With r²SCAN, we obtain for an O atom (bonded to 2 In, 1 Ga and 1 Zn; 2.85 Å from the defect) at an O vacancy (charge 0; the missing O was bonded to 2 In, 1 Ga and 1 Zn; nearest metals Zn at 1.8 Å, Ga at 1.9 Å, In at 2.6 Å, In at 2.6 Å and Ga at 3.3 Å) in amorphous InGaZnO4 of low density (4.75 g/cm³) (remark: not checked against measurements; a learned potential made the glass; with the core hole its sign may differ) a ΔE_B(O 1s, initial state) with respect to the pristine-film O average of -0.02 eV and an O 1s binding energy shift in the initial-state approximation, relative to the same atom without the defect of 0.02 eV.